ZnCa2AsN (space group P2_1/m, monoclinic), (100) facet, top layer CaN, then Ca
functional: r2SCAN
out-of-plane displacement of outer calcium atoms (positive away from the slab centre): -0.07 Å
out-of-plane displacement of outer nitrogen atoms (positive away from the slab centre): -0.05 Å

CuZrF6 (copper(II) hexafluorozirconate) (space group P-1, triclinic), (100) facet, top layer a half-occupied layer of Cu, then F
functional: r2SCAN
out-of-plane displacement of outer copper atoms (positive away from the slab centre): -1.50 Å

V3AsTe3 (space group P6_3/m, hexagonal), (10-10) facet, top layer Te, then V
functional: r2SCAN
out-of-plane displacement of outer tellurium atoms (positive away from the slab centre): 0.11 Å

Al6Zn2Pt (space group Immm, orthorhombic), (100) facet, top layer Al6Zn2Pt, then Al6Zn2Pt
functional: r2SCAN
out-of-plane displacement of outer platinum atoms (positive away from the slab centre): -0.10 Å
out-of-plane displacement of outer zinc atoms (positive away from the slab centre): 0.11 Å

calcite calcium carbonate (space group R-3c, rhombohedral), (0001) facet, top layer a half-occupied layer of Ca, then CO3
functional: r2SCAN
out-of-plane displacement of outer calcium atoms (positive away from the slab centre): -0.25 Å

orthorhombic calcium zirconium trioxide, (001) facet, top layer 2 O, then O
functional: r2SCAN
out-of-plane displacement of outer oxygen atoms (positive away from the slab centre): -0.28 Å

NbBi3O7 (space group C222_1, orthorhombic), (110) facet, top layer a half-occupied layer of O, then Bi, Bi, a half-occupied layer of O and O
functional: r2SCAN
out-of-plane displacement of outer oxygen atoms (positive away from the slab centre): -0.35 Å

CuSeO4·5H2O (space group P-1, triclinic), (011) facet, top layer O (out of OH2), then 2 H (out of OH2) and H
functional: r2SCAN+rVV10
out-of-plane displacement of outer oxygen atoms (positive away from the slab centre): -0.22 Å